DFT results

F on N's site in wurtzite GaN (P63mc) (charge +1, spin 1/2, about Cs symmetry, nucleus: Ga with 4 N at 1.94 to 1.95 Å, 3.13 Å from the atom with the most spin, mean of 2 alike) was studied in PBEsol on HSE06 geometries (remark: this charge is never the stable one), where its CQ(⁶⁹Ga) equals -3.50 MHz and its spin density integrated over the atom's Voronoi cell equals 0.009 electrons.